Simulation summary

Calculations on a free-standing (001) slab of polar orthorhombic (Pca21) ZrO2 with 2 cation layers (polar axis c, with 2 H2O taken up on each face and 1 × (H⁺ taken off on the positive face and H⁺ added on the negative face) per 27 Å² cell) with r2SCAN+rVV10 (remark: not checked against measurements) yield an effective coordination number in cation layer 1 (counted from the polarization's positive face) of 6.7 and an effective coordination number in cation layer 2 (counted from the polarization's positive face) of 6.7.
With r2SCAN+rVV10, we obtain for a substrate-free HfO2 film 5 cation layers thick, cut parallel to the (-111) plane of the monoclinic P21/c crystal (with 6 H2O taken up on each face per 44 Å² cell) (remark: not checked against measurements) an effective coordination number in cation layer 1 (counted from the surface, mean of both faces) of 6.7, an effective coordination number in cation layer 2 (counted from the surface, mean of both faces) of 6.8 and an effective coordination number in cation layer 3 (counted from the surface, mean of both faces) of 6.8.
With r2SCAN+rVV10, we obtain for a free-standing (001) slab of tetragonal (P42/nmc) Hf0.5Zr0.5O2 with 12 cation layers (indexed on a 3.6 × 3.6 × 5.2 Å cell, Hf and Zr in alternate planes, bare) (remark: not checked against measurements) an effective coordination number in cation layer 1 (counted from the surface, mean of both faces) of 4.7, an effective coordination number in cation layer 2 (counted from the surface, mean of both faces) of 5.9, an effective coordination number in cation layer 3 (counted from the surface, mean of both faces) of 6.4, an effective coordination number in cation layer 4 (counted from the surface, mean of both faces) of 6.6, an effective coordination number in cation layer 5 (counted from the surface, mean of both faces) of 6.7 and an effective coordination number in cation layer 6 (counted from the surface, mean of both faces) of 6.7.